Calculated properties

Task: estimate the vdW-DF3-opt1 result for the neutral point defect Cu$_{\mathrm{Ti}}$ in tetragonal TiMoCu (No. 129) (24-atom supercell).
Answer: density of states within about 0.4 eV of the Fermi level 0.644 states/eV per atom

Q: What does HSE06 give for As substituting for N (site 3 of 4) in In5GaN4Sb2 (Cm) (12.5% As)?
A: The density of states within about 0.4 eV of the Fermi level is 0.082 states/eV per atom.

Q: What does r2SCAN+rVV10+SOC give for the point defect Pb$_{\mathrm{Ti}}$ in hexagonal Ti$_{2}$GaN (No. 194) (x_Pb = 6.25%)?
A: The density of states within about 0.4 eV of the Fermi level is 0.424 states/eV per atom.

Task: estimate the TM result for a neutral O interstitial in TaPt7 (C2/m) (32-atom cell).
Answer: density of states within about 0.4 eV of the Fermi level 0.763 states/eV per atom

Task: estimate the optB88-vdW result for ZrRhSn (P-62c).
Answer: density of states within about 0.4 eV of the Fermi level 0.423 states/eV per atom

Q: What does r²SCAN give for the neutral point defect V$_{\mathrm{Cu}}$ (site 1 of 2) in hexagonal NbCu$_{2}$ (No. 194) (36-atom supercell)?
A: The density of states within about 0.4 eV of the Fermi level is 1.056 states/eV per atom.

Q: What does PBEsol give for the point defect Fe$_{\mathrm{Rh}}$ in A15 Cr$_{3}$Rh (1 in every 8 substituted)?
A: The density of states within about 0.4 eV of the Fermi level is 1.367 states/eV per atom, the spin polarisation near the Fermi level is 2.26 %, the net spin moment of the cell is 2.968 μB and the largest spin moment on one atom is 1.338 μB.

Task: estimate the PBEsol result for orthorhombic WMoGeSi$_{3}$ (No. 63).
Answer: density of states within about 0.4 eV of the Fermi level 0.150 states/eV per atom, shear modulus (Hill average) 183.9 GPa, Young's modulus (Hill average) 429.6 GPa, Poisson's ratio (Hill average) 0.168, longitudinal speed of sound in a polycrystal 7.227 km/s and transverse speed of sound in a polycrystal 4.565 km/s